Computed values

diamond cubic Si, point defect Ag_Si, charge -1, spin 1, about C3v symmetry, nucleus: Si with 4 Si at 2.35 to 2.36 Å, 6.02 Å from the atom with the most spin, mean of 3 alike
functional: PBEsol on HSE06 geometries
remark: the ground state is unsure
Voronoi spin population of the atom: 0.021 electrons